Mg5Zn4O9 in C2/m / DFT-r2SCAN / E_form -2.33 eV/atom
In2Zr7N8 in P-6m2 / DFT-r2SCAN / E_form -1.63 eV/atom
Pb2Lu17Ta5O42 in P1 / HSEsol / E_form -3.34 eV/atom
PtSiSb in Pbca / DFT-r2SCAN / E_form -0.52 eV/atom
CsNbSe2 in P-6m2 / r2SCAN+rVV10 / E_form -1.14 eV/atom
Nb7VO20 in Immm / DFT-PBEsol / E_form -2.65 eV/atom
SrAs3 in C2/m / r2SCAN+rVV10 / E_form -0.75 eV/atom
Rh2Pd6Zn6Te in P4mm / DFT-r2SCAN / E_form -0.49 eV/atom
Ba2AgTaO5 in P4/mmm / DFT-r2SCAN / E_form -2.69 eV/atom
V3Ni13Cu2 in Cmmm / DFT-r2SCAN / E_form -0.12 eV/atom
Sr2AlHF6 in Pnma / r2SCAN+rVV10 / E_form -3.58 eV/atom
Y2BiO2 in P-3m1 / DFT-r2SCAN / E_form -2.83 eV/atom
Sc3B3NH in R-3m / DFT-r2SCAN / E_form -1.18 eV/atom
AlTe in P2_1/c / r2SCAN+rVV10 / E_form -0.36 eV/atom
Y5Bi2Te4 in R-3m / r2SCAN+rVV10 / E_form -1.44 eV/atom
ordered KMgAs0.5P0.5 in Pmma / DFT-HSE06 / E_form -0.76 eV/atom
Ta3Re2 in I4/mmm / DFT-r2SCAN / E_form -0.46 eV/atom
PbGe7O16 in P2 / DFT-HSE06 / E_form -1.52 eV/atom
CaAgMg2GaTe5 in C222_1 / r2SCAN+rVV10 / E_form -0.81 eV/atom
NbV2O6 in Pmn2_1 / DFT-r2SCAN / E_form -2.75 eV/atom
Li2Mg2Hg3Al2S9 in Cm / r2SCAN+rVV10 / E_form -1.07 eV/atom
Hf2WC3 in C2/m / DFT-r2SCAN / E_form -0.70 eV/atom
Sc5HfN5 in C2/m / r2SCAN+rVV10 / E_form -2.04 eV/atom
ordered PbZr0.75Ti0.25O3 in I4mm / r2SCAN+rVV10 / E_form -2.71 eV/atom